Computed values

Calculations on RbHSO3 (R3m) with r2SCAN yield a calculated band gap of 6.60 eV.